DFT results

When a Co2Al3(10-11) slab (R-3m, #166) (4.7 Å thick) is calculated with r²SCAN+rVV10, the magnetic moment per atom is 0.54 μB per atom.
When a neutral arsenic antisite on the indium site (site 2 of 4) in In7AsSb6 (I-4m2, #119) (28-atom supercell, elemental reference states) is calculated with DFT-PBEsol, the formation energy is 1.32 eV.
When Sr6InAl (I4/mmm) is calculated with DFT-PBEsol, the mean atomic volume is 41.3 Å³/atom.
When Nb substituting for S in SO3 (P21/c) (1 in 8) is calculated with DD-RSH-CAM (remark: doubtful), the calculated largest eigenvalue gap in the neighborhood of the Fermi level is 7.099 eV.
We ran DFT-HSE06 on Tl2TeCl4IBr (I4, #79) and found that its calculated bandgap is 2.87 eV.
We ran DFT-HSE06 on the (110) surface of NbRu3Co2Al4 (P4mm) (6.4 Å film) and found that its work function φ is 4.68 eV.
We ran HSE12 on Cl substituting for O in YCu2O4 (C2/c) (1 in 16) (remark: doubtful: the cell isn't fully relaxed) and found that its near-Fermi-level density of states (DOS, window half-width ≈ 0.4 eV) is 0.000 states/eV per atom, its M_tot per cell is 5 μ_B and its maximum atom-resolved spin moment is 0.746 μ_B.
We ran rVV10 on a neutral vacancy on the tellurium sublattice (next to 2 Ti and 1 Zr) in ZrTiTe4 (P2/m, #10) (24-atom supercell, elemental reference states) and found that its formation energy is 1.87 eV.
We ran PBEsol+D3 on the (11-20) surface of Mg2Cd3S3Se2 (R3m) (6.2 Å film) and found that its ionization potential is 5.69 eV.
We ran DFT-PBEsol on V2WMo2 (R-3m, #166) (remark: without LO-TO splitting) and found that its highest-frequency Γ mode without LO–TO splitting is 281 cm-1.
When W3FeB3 (Cmcm) is calculated with r²SCAN+SOC, the near-Fermi-level density of states (DOS, window half-width ≈ 0.4 eV) is 0.490 states/eV per atom.
We ran DFT (LDA) on MnAl5 (P21/m, #11) and found that its near-Fermi-level density of states (DOS, window half-width ≈ 0.4 eV) is 0.574 states/eV per atom.
We ran DFT-PBEsol on a Fr2MoOCl5(100) slab (I4mm, #107) (10.9 Å thick) and found that its surface energy is 0.09 J/m2.
We ran DFT-HSE06 on lanthanum substituting for strontium (site 3 of 3) in Sr7Bi3O2 (I4/mmm, #139) (substitution level 1/14) and found that its near-Fermi-level density of states (DOS, window half-width ≈ 0.4 eV) is 0.409 states/eV per atom.
When a (110)-oriented slab of PbO2 (approx. thickness 9 Å, Se instead of the outermost O) is calculated with DFT-PBEsol, the ⟨dNN⟩ is 2.153 Å, the thickness t measured between outermost atomic centres is 10.03 Å and the substituent–host NN distance in the slab is 2.567 Å.
We ran DFT-PBEsol on RuCo2Ni3Al6 (Pmm2, #25) and found that its ΔEf is -0.65 eV per atom.